- HfSe₄Ta [P2/m, monoclinic]: r2SCAN+rVV10 resistivity times mean free path along worst axis 185 ×10⁻¹⁶ Ω m²
- Ga₂Ti₆Zn [C2/m, monoclinic]: r²SCAN resistivity times mean free path along worst axis 49.5 ×10⁻¹⁶ Ω m²
- Ga₃Pd₂Rh [P4/mmm, tetragonal]: r²SCAN resistivity times mean free path along worst axis 12.0 ×10⁻¹⁶ Ω m²
- CaCuZn₁₁ [C2/m, monoclinic]: r²SCAN resistivity times mean free path along worst axis 12.0 ×10⁻¹⁶ Ω m²
- MgZn₃Zr₂ [P4/mmm, tetragonal]: r²SCAN resistivity times mean free path along worst axis 24.8 ×10⁻¹⁶ Ω m², spin polarisation of current -11 %
- Ti4C2Se [Cmcm]: r²SCAN resistivity times mean free path along worst axis 26.8 ×10⁻¹⁶ Ω m²
- Ir₂MoNb [P4/mmm, tetragonal]: r²SCAN resistivity times mean free path along worst axis 7.08 ×10⁻¹⁶ Ω m²
- AuSb [Cm]: r²SCAN resistivity times mean free path along worst axis 16.9 ×10⁻¹⁶ Ω m²
- As₂HfZr [P6₃mc, hexagonal]: r²SCAN resistivity times mean free path along worst axis 41.1 ×10⁻¹⁶ Ω m²
- Ba2Au4InGe3 [P-4m2]: r²SCAN resistivity times mean free path along worst axis 25.0 ×10⁻¹⁶ Ω m²
- FeMn₃N₄ [I4̄2m, tetragonal]: r²SCAN resistivity times mean free path along worst axis 62.6 ×10⁻¹⁶ Ω m², spin polarisation of current 99 %
- Al₃RuZr₂ [R3̄m, rhombohedral]: r²SCAN resistivity times mean free path along worst axis 15.6 ×10⁻¹⁶ Ω m²